DFT results

Compound; System; Method; Remark; Result
In-Zn-O in the amorphous phase (In:Zn at. ratio 1:2); "In atom (with a share of the trapped electrons; neighbours O at 2.11, 2.25 and 2.30 Å; nearest metal Zn at 2.88 Å; 2.44 Å from the defect) at interstitial H (charge -1; as a hydroxyl; nearest metals Zn at 2.3 Å, In at 2.4 Å, Zn at 2.5 Å, Zn at 2.6 Å and In at 3.1 Å)"; r2SCAN ΔSCF; "not checked against measurements; a learned potential made the glass; it may ionize in a larger cell; metals trap two of the electrons, and in HSE06 such forms are almost never as stable as charge +1; includes a lasting rearrangement of the glass; without the cell's charged background, about 0.2 eV higher per unit of positive charge"; EB(In 3d) − ⟨EB(In 3d, defect-free film)⟩ -0.47 eV
interstitial H in amorphous In-W oxide (In:W = 5:1); Fermi level at the conduction band minimum, against ½H2; HISS; "a learned potential made the glass; the activation energy is too high, to judge by measurements on In-Ga-Zn oxides"; σ(E_f,min + Em,LR) over samples, q = +1 0.15 eV
F-decorated O vacancy near the interface of amorphous La2O3 on amorphous SiO2; 1.8 Å into the amorphous La2O3 from interface 1; r²SCAN; "one site in one model; a metastable level in HSE06; the glass itself may hold the carrier; a lower electronic state wasn't relaxed; the same calculation in HSE06 missed its lab check"; thermodynamic charge-state transition energy (0/-1) measured from the valence band top of amorphous La2O3 3.58 eV
Co single adatom on graphene, 3% biaxial stretch; -; rev-vdW-DF2; the same calculation in r2SCAN+rVV10 missed its lab check on metal adatoms; atomic adsorption energy with respect to the isolated atom (negative means binding) -1.502 eV